Computed values

CdZn3O4 (space group R-3m), +2% biaxial strain in the (0001) plane; DFT (PBEsol); onset of strong absorption (10 per μm) 2.437 eV; reflectance at 589 nm 21.09 %; refractive index at 589 nm 2.651; extinction coefficient at 589 nm 0.329; refractive index at 193 nm 2.287; extinction coefficient at 193 nm 0.997
In3PAsSb (space group Pm), ε_[100] = -2.4%, uniaxial; HSE06 hybrid DFT; onset of strong absorption (10 per μm) 1.950 eV; reflectance at 589 nm 36.39 %; refractive index at 589 nm 3.927; refractive index at 193 nm 1.216; extinction coefficient at 193 nm 2.503
YbI2 (space group Pnnm); EV93; onset of strong absorption (10 per μm) 5.052 eV; reflectance at 589 nm 11.29 %; refractive index at 589 nm 2.012; extinction coefficient at 589 nm 0.000; refractive index at 193 nm 2.389; extinction coefficient at 193 nm 1.609
Fr2TeCl6 (space group Fm-3m), +2.4% equibiaxial strain in (110), other strain components zero; CAM-B3LYP; onset of strong absorption (10 per μm) 6.365 eV; reflectance at 589 nm 7.261 %; refractive index at 589 nm 1.738; extinction coefficient at 589 nm 0.000; refractive index at 193 nm 2.667; extinction coefficient at 193 nm 0.243
CaBi2GeO6 (space group R3); r2SCAN meta-GGA; onset of strong absorption (10 per μm) 3.629 eV; reflectance at 589 nm 17.61 %; refractive index at 589 nm 2.446; extinction coefficient at 589 nm 0.000; refractive index at 193 nm 1.997; extinction coefficient at 193 nm 1.678
Ca3In2O6 (space group I4/mmm), using the Sr3In2O6 cell parameters; DFT (PBEsol); onset of strong absorption (10 per μm) 3.340 eV; reflectance at 589 nm 15.21 %; refractive index at 589 nm 2.221; extinction coefficient at 589 nm 0.320; refractive index at 193 nm 1.836; extinction coefficient at 193 nm 1.403
ordered In0.25Al0.75As0.75P0.25 (space group Amm2), +3% [100]/[001] shear strain; r2SCAN meta-GGA; onset of strong absorption (10 per μm) 2.825 eV; reflectance at 589 nm 29.96 %; refractive index at 589 nm 3.418; extinction coefficient at 589 nm 0.063; refractive index at 193 nm 1.461; extinction coefficient at 193 nm 2.661
Zn5CdGeO8 (space group Immm), using the Zn5CdSnO8 cell parameters; HSE06 hybrid DFT; onset of strong absorption (10 per μm) 4.393 eV; reflectance at 589 nm 10.62 %; refractive index at 589 nm 1.967; extinction coefficient at 589 nm 0.000; refractive index at 193 nm 2.195; extinction coefficient at 193 nm 0.502
LuAlB2O6 (space group R-3), +2.4% biaxial strain in the (0001) plane, other dimensions held; HSE06 hybrid DFT; onset of strong absorption (10 per μm) 7.970 eV; reflectance at 589 nm 6.949 %; refractive index at 589 nm 1.716; extinction coefficient at 589 nm 0.000; refractive index at 193 nm 1.907; extinction coefficient at 193 nm 0.000
PbGe2Si5 (space group Pmm2); TASK; onset of strong absorption (10 per μm) 2.153 eV; reflectance at 589 nm 38.90 %; refractive index at 589 nm 4.274; extinction coefficient at 589 nm 0.405; refractive index at 193 nm 1.246; extinction coefficient at 193 nm 2.838
KBiSn2O6 (space group R3); r2SCAN meta-GGA; onset of strong absorption (10 per μm) 3.720 eV; reflectance at 589 nm 14.74 %; refractive index at 589 nm 2.246; extinction coefficient at 589 nm 0.000; refractive index at 193 nm 2.171; extinction coefficient at 193 nm 1.042
K2CuAgHf2Se6 (space group Amm2); HSE06 hybrid DFT; onset of strong absorption (10 per μm) 2.608 eV; reflectance at 589 nm 26.55 %; refractive index at 589 nm 3.113; extinction coefficient at 589 nm 0.189; refractive index at 193 nm 2.335; extinction coefficient at 193 nm 1.619
chalcopyrite CuGaSe2 (space group I-42d), +0.8% biaxial strain in the (110) plane; HSE06 hybrid DFT; onset of strong absorption (10 per μm) 2.703 eV; reflectance at 589 nm 23.82 %; refractive index at 589 nm 2.897; extinction coefficient at 589 nm 0.157; refractive index at 193 nm 2.408; extinction coefficient at 193 nm 1.709 [experimental value: unstrained CuGaSe2 (chalcopyrite, I-42d): refractive index = 2.72]
ordered AuIn0.25Ga0.25Al0.5S2 (space group Amm2); HSE06 hybrid DFT; onset of strong absorption (10 per μm) 2.998 eV; reflectance at 589 nm 20.78 %; refractive index at 589 nm 2.668; extinction coefficient at 589 nm 0.126; refractive index at 193 nm 2.629; extinction coefficient at 193 nm 1.249
ordered Mg2Zn0.5Hg0.5As2 (space group P3m1); DFT (PBEsol); onset of strong absorption (10 per μm) 1.381 eV; reflectance at 589 nm 45.46 %; refractive index at 589 nm 4.589; extinction coefficient at 589 nm 1.555; refractive index at 193 nm 0.870; extinction coefficient at 193 nm 2.380
ordered Ga0.8Al0.2P0.4As0.6 (space group Imm2), (010) plane strained biaxially by +1.2%; HSE06 hybrid DFT; onset of strong absorption (10 per μm) 2.828 eV; reflectance at 589 nm 29.76 %; refractive index at 589 nm 3.400; refractive index at 193 nm 1.877; extinction coefficient at 193 nm 2.847
As4SnS8 (space group F-43m), under 4.5 GPa pressure; r2SCAN meta-GGA; onset of strong absorption (10 per μm) 1.831 eV; reflectance at 589 nm 37.50 %; refractive index at 589 nm 3.988; extinction coefficient at 589 nm 0.802; refractive index at 193 nm 1.535; extinction coefficient at 193 nm 2.382
SeO2 (space group Pmc2_1), (010) plane strained biaxially by +2%; HSE06+D3; onset of strong absorption (10 per μm) 5.585 eV; reflectance at 589 nm 9.640 %; refractive index at 589 nm 1.901; extinction coefficient at 589 nm 0.000; refractive index at 193 nm 2.380; extinction coefficient at 193 nm 0.870 [experimental value: unstrained SeO2 (P42/mbc): refractive index = 1.76 (at 589 nm)]
SrPbSn2O6 (space group I-42m); MN15-L; onset of strong absorption (10 per μm) 4.361 eV; reflectance at 589 nm 13.53 %; refractive index at 589 nm 2.164; extinction coefficient at 589 nm 0.000; refractive index at 193 nm 2.016; extinction coefficient at 193 nm 1.010
SrN6 (space group P2_1/m); LAK; onset of strong absorption (10 per μm) 4.846 eV; reflectance at 589 nm 11.48 %; refractive index at 589 nm 2.025; extinction coefficient at 589 nm 0.000; refractive index at 193 nm 1.383; extinction coefficient at 193 nm 2.672
La2MoO6 (space group I-42m), at 12 GPa; r2SCAN meta-GGA; onset of strong absorption (10 per μm) 4.513 eV; reflectance at 589 nm 13.99 %; refractive index at 589 nm 2.195; extinction coefficient at 589 nm 0.000; refractive index at 193 nm 2.801; extinction coefficient at 193 nm 1.010
ordered YGa2Sc0.5Al0.5N4 (space group Amm2); DFT (PBEsol); onset of strong absorption (10 per μm) 3.147 eV; reflectance at 589 nm 24.19 %; refractive index at 589 nm 2.934; extinction coefficient at 589 nm 0.061; refractive index at 193 nm 2.033; extinction coefficient at 193 nm 1.992
AgAlGeS4 (space group I-4); DFT (PBEsol) (remark: doubtful: it relaxed to a cell whose proportions differ from the given one's by over 8%); onset of strong absorption (10 per μm) 2.560 eV; reflectance at 589 nm 24.58 %; refractive index at 589 nm 2.966; extinction coefficient at 589 nm 0.001; refractive index at 193 nm 2.297; extinction coefficient at 193 nm 1.742
SrCuSF (space group P4/nmm), -1.2% uniaxial strain along [001]; r2SCAN meta-GGA; onset of strong absorption (10 per μm) 3.210 eV; reflectance at 589 nm 18.56 %; refractive index at 589 nm 2.514; extinction coefficient at 589 nm 0.023; refractive index at 193 nm 1.989; extinction coefficient at 193 nm 0.771
wurtzstannite Cu2ZnSnS4, under 12 GPa pressure; M08-HX; onset of strong absorption (10 per μm) 4.981 eV; reflectance at 589 nm 15.71 %; refractive index at 589 nm 2.313; extinction coefficient at 589 nm 0.000; refractive index at 193 nm 2.877; extinction coefficient at 193 nm 0.522 [experimental value: Cu2ZnSnS4 (I-4) at ambient pressure: refractive index = 2.817 (at 590.4 nm, 300 K, spectroscopic ellipsometry)]
Y2InGa2N5 (space group I4mm), using the Sc2InGa2N5 cell parameters; HSE06 hybrid DFT; onset of strong absorption (10 per μm) 3.268 eV; reflectance at 589 nm 23.87 %; refractive index at 589 nm 2.896; extinction coefficient at 589 nm 0.192; refractive index at 193 nm 2.814; extinction coefficient at 193 nm 1.715
Ag2Li2TiS4 (space group I-42m), ε_[001] = +2%, uniaxial; PBE0; onset of strong absorption (10 per μm) 4.020 eV; reflectance at 589 nm 16.05 %; refractive index at 589 nm 2.337; extinction coefficient at 589 nm 0.000; refractive index at 193 nm 1.329; extinction coefficient at 193 nm 1.192
SrHfPb2O6 (space group F-43m), using the CaHfPb2O6 cell parameters; DD-RSH-CAM; onset of strong absorption (10 per μm) 5.978 eV; reflectance at 589 nm 12.54 %; refractive index at 589 nm 2.096; extinction coefficient at 589 nm 0.000; refractive index at 193 nm 3.420; extinction coefficient at 193 nm 0.986
BaHfPb2O6 (space group F-43m); r2SCAN meta-GGA; onset of strong absorption (10 per μm) 3.749 eV; reflectance at 589 nm 17.44 %; refractive index at 589 nm 2.434; extinction coefficient at 589 nm 0.000; refractive index at 193 nm 2.058; extinction coefficient at 193 nm 1.021
Ca6W2N6O (space group R-3), under 9 GPa pressure; mTASK; onset of strong absorption (10 per μm) 2.881 eV; reflectance at 589 nm 18.29 %; refractive index at 589 nm 2.494; extinction coefficient at 589 nm 0.000; refractive index at 193 nm 2.267; extinction coefficient at 193 nm 1.143
K2CuAgHf2S6 (space group Amm2); HSE06 hybrid DFT; onset of strong absorption (10 per μm) 3.128 eV; reflectance at 589 nm 21.79 %; refractive index at 589 nm 2.745; extinction coefficient at 589 nm 0.120; refractive index at 193 nm 2.427; extinction coefficient at 193 nm 1.227
LiLuF4 (space group I41/a); HSE06 hybrid DFT; onset of strong absorption (10 per μm) 10.87 eV; reflectance at 589 nm 3.569 %; refractive index at 589 nm 1.466; extinction coefficient at 589 nm 0.000; refractive index at 193 nm 1.534; extinction coefficient at 193 nm 0.000 [experimental value: refractive index = 1.468 (scheelite, at 632.8 nm, in the basal plane, 300 K)]